First-principles data

amorphous GeSe, reaction Ge-Ge + HCl → Ge-Cl + H-Ge of one molecule with one Ge-Ge bond, at one 2.58 Å bond picked for a low transition state, with the attacked Ge bonded to 3 Se and 1 Ge, and the leaving Ge to 1 Se and 2 Ge at angles of 93° and 97° to the bond by rev-vdW-DF2 on r2SCAN+rVV10 geometries (remark: not checked against measurements; a learned potential made the glass) => E(pre-reaction complex) − E(empty glass) − E(free molecule) 0.22 eV
the gas-phase protolysis InH(CH3)2 + H2 → InH2(CH3) + CH4 by transition-state theory with Eckart tunneling on CCSD(T)//ωB97X-D3(BJ) (remark: the same calculation in ωB97M-V missed its lab check on rates; its basis overbinds saddles with such heavy atoms, so the barrier is probably too low) => log10(k_∞/cm³ molecule⁻¹ s⁻¹) at 100 °C -31.5, log10(k_∞/cm³ molecule⁻¹ s⁻¹) at 200 °C -27.6, log10(k_∞/cm³ molecule⁻¹ s⁻¹) at 300 °C -24.9, log10(k_∞/cm³ molecule⁻¹ s⁻¹) at 400 °C -23.0